Compound	System	Theory	Remark	Thermochemical threshold energy at 0 K [eV]
gas-phase ion-pair formation e⁻ + Si(NMe2)3(OEt) → Si(NMe2)3⁺ + OEt⁻ + e⁻	-	ωB97M-V//ωB97X-D3(BJ)	not checked against measurements	8.46
gas-phase dissociative ionization e⁻ + InH2(NMe3) → InH(NMe3)⁺ + H + 2 e⁻	-	B2GP-PLYP-D3(BJ)//ωB97X-D3(BJ)	not checked against measurements	8.19
gas-phase electron-impact dissociative ionization AgI + e⁻ → Ag⁺ + I + 2e⁻	-	CCSD(T)//ωB97X-D3(BJ)	not checked against measurements; includes a large, rough spin-orbit shift	9.91
the gas-phase dissociative electron attachment e⁻ + ZnCl(OPh) → Zn(OPh)⁻ + Cl	-	r²SCAN-D4//ωB97X-D3(BJ)	not checked against measurements	2.19
gas-phase electron–GeBrI collision process yielding the GeI⁺ fragment ion, a neutral Br atom and 2 free electrons	-	CCSD(T)//ωB97X-D3(BJ)	not checked against measurements	10.47
gas-phase dissociative ionization e⁻ + Cu(hfac)(vtms) → Cu(vtms)⁺ (rearranged) + hfac + 2 e⁻	hfac: hexafluoroacetylacetonato, vtms: vinyltrimethylsilane	ωB97M-V//ωB97X-D3(BJ)	not checked against measurements	10.47
gas-phase ion-pair formation e⁻ + InMe2(OSiH3) → InMe(OSiH3)⁺ + CH3⁻ + e⁻	-	CCSD(T)//ωB97X-D3(BJ)	not checked against measurements	9.37
electron-induced dipolar dissociation of gaseous RhH(PF₃)₃ into RhH(PF₃)₂⁺ and PF₃⁻	-	PBE0-D3(BJ)//ωB97X-D3(BJ)	not checked against measurements	9.92
ionizing electron–AuCl(NH₃) collision producing AuCl + NH₃⁺ + 2e in the gas phase	-	ωB97M-V//ωB97X-D3(BJ)	not checked against measurements	12.02
the gas-phase dissociative ionization e⁻ + BH2(iPr) → BH2 + iPr⁺ + 2 e⁻	-	ωB97M-V//ωB97X-D3(BJ)	not checked against measurements	11.46
gas-phase dissociative ionization e⁻ + ZnEt2(NHMe2) → ZnEt2⁺ + HNMe2 + 2 e⁻	-	ωB97M-V//ωB97X-D3(BJ)	not checked against measurements	8.64
electron-attachment-induced fragmentation of vapor-phase IrBr₃ into IrBr₂⁻ and neutral Br	-	ωB97M-V//ωB97X-D3(BJ)	not checked against measurements	-1.35
the gas-phase dissociative ionization e⁻ + AlCl3(SMe2) → AlCl3 + Me2S⁺ + 2 e⁻	-	PBE0-D3(BJ)//ωB97X-D3(BJ)	not checked against measurements	9.78
electron-attachment-induced fragmentation of vapor-phase SOCl into SO⁻ and neutral Cl	-	PBE0-D3(BJ)//ωB97X-D3(BJ)	not checked against measurements	1.38
gas-phase dissociative electron attachment e⁻ + InH2Me → InHMe + H⁻	-	CCSD(T)//ωB97X-D3(BJ)	not checked against measurements	2.31
the gas-phase ion-pair formation e⁻ + CCl3I → CCl2I⁺ + Cl⁻ + e⁻	-	B2GP-PLYP-D3(BJ)//ωB97X-D3(BJ)	not checked against measurements	7.03
the gas-phase ion-pair formation e⁻ + AlCl2(OSiH3) → AlCl(OSiH3)⁺ + Cl⁻ + e⁻	-	r²SCAN-D4//ωB97X-D3(BJ)	not checked against measurements	8.95
gas-phase dissociative electron attachment e⁻ + GeH3(NMe2) → GeH2(NMe2)⁻ + H	-	ωB97M-V//ωB97X-D3(BJ)	not checked against measurements	1.78
gas-phase ion-pair formation e⁻ + SiCl2(NEt2) → SiCl(NEt2)⁺ + Cl⁻ + e⁻	-	ωB97M-V//ωB97X-D3(BJ)	not checked against measurements	7.41
gas-phase dissociative electron attachment e⁻ + i-C3F7 → CF3CF⁻ + CF3	parent molecule: heptafluoroisopropyl radical	B2GP-PLYP-D3(BJ)//ωB97X-D3(BJ)	not checked against measurements	1.86
gas-phase dissociative ionization e⁻ + TiCl4(OMe2) → TiCl3(OMe2) + Cl⁺ + 2 e⁻	-	PBE0-D3(BJ)//ωB97X-D3(BJ)	not checked against measurements	16.01
gas-phase dissociative ionization e⁻ + V(OiPr)2 → V(OiPr) + OiPr⁺ (rearranged) + 2 e⁻	-	PBE0-D3(BJ)//ωB97X-D3(BJ)	not checked against measurements	10.34
CO⁺ + Cu + 2e⁻ fragmentation channel of gas-phase Cu(CO) under electron ionization	-	CCSD(T)//ωB97X-D3(BJ)	not checked against measurements	14.43
gas-phase dissociative ionization e⁻ + AlMe2Ph → AlMePh⁺ + CH3 + 2 e⁻	-	ωB97M-V//ωB97X-D3(BJ)	not checked against measurements	9.62
gas-phase dissociative electron attachment e⁻ + Al(SiMe3)Cl → AlCl + SiMe3⁻	-	r²SCAN-D4//ωB97X-D3(BJ)	not checked against measurements	0.55
gas-phase ion-pair formation e⁻ + 4-NCC6H4NH2 → C7H5N2⁺ (SMILES N#Cc1ccc([NH])cc1) + H⁻ + e⁻	parent molecule: 4-aminobenzonitrile	r²SCAN-D4//ωB97X-D3(BJ)	not checked against measurements	11.77
gas-phase dissociative ionization e⁻ + Hf(CF3)(OMe)3 → Hf(OMe)3 + CF3⁺ + 2 e⁻	-	B2GP-PLYP-D3(BJ)//ωB97X-D3(BJ)	not checked against measurements	12.58
electron-induced heterolytic cleavage GeClI₃ → GeI₃⁺ + Cl⁻ in the gas phase	-	ωB97M-V//ωB97X-D3(BJ)	not checked against measurements	7.57
electron-attachment-induced fragmentation of vapor-phase MnO₃ into MnO₂⁻ and neutral O	-	r²SCAN-D4//ωB97X-D3(BJ)	not checked against measurements; the double hybrid and the other functionals disagree	2.34
the gas-phase dissociative electron attachment e⁻ + GeH3Et → GeH3⁻ + C2H5	-	B2GP-PLYP-D3(BJ)//ωB97X-D3(BJ)	not checked against measurements	1.62
dissociative ionization of gaseous TiCl₃(NH₃) into TiCl₂(NH₃) + Cl⁺ + 2 e⁻ by electron impact	-	r²SCAN-D4//ωB97X-D3(BJ)	not checked against measurements	17.63
the gas-phase dissociative electron attachment e⁻ + MoH3 → MoH2⁻ + H	-	CCSD(T)//ωB97X-D3(BJ)	not checked against measurements	1.34